DFT results

[r2SCAN] YSF [R-3m, no. 166]: energy above hull = 32 meV/atom, cohesive energy = 5.97 eV/atom, density = 3.97 g/cm³ [measured: YSF (hexagonal β, P63/mmc): density = 3.93 g/cm³ (293 K, directly measured, not X-ray, direct density measurement)]
[r2SCAN] Zr3BBi [Cmcm, no. 63]: interband ε2 (3 eV) = 14, interband ε2 (5 eV) = 11
[r²SCAN+rVV10 shifted to the HSE06 gap] Fr2AuBr [R-3m]: refractive index at long wavelengths = 1.91, electronic permittivity = 3.64, refractive index at 589 nm = 2.00, birefringence at long wavelengths = 0.002, birefringence at 589 nm = 0.007, Abbe number = 12
[r2SCAN] SnAlMg6 [P4/mmm, no. 123]: states at Fermi level with spin-orbit coupling = 0.37 per eV per atom
[r2SCAN] Ag2ReF7 [C2/c]: calculated least direct gap = 2.11 eV, calculated band gap with spin-orbit coupling = 1.85 eV
[r²SCAN+rVV10] C7H14O2Cl2 [P1, no. 1]: nearest neighbours (H–O) = 0.98 Å, nearest neighbours (C–H) = 1.09 Å, nearest neighbours (C–Cl) = 1.82 Å
[r2SCAN] Ni3RhPt2 [P4/mmm]: interband ε2 (0.5 eV) = 103, interband ε2 (0.75 eV) = 52, interband ε2 (1 eV) = 43, interband ε2 (1.25 eV) = 36, interband ε2 (1.5 eV) = 34, interband ε2 (2 eV) = 24
[r2SCAN] Al8PtY2 [P4/mmm, no. 123]: absorption of a small sphere in water (400 to 700 nm) = 11 μm²/μm³, absorption of a small sphere in water (700 to 1350 nm) = 5.3 μm²/μm³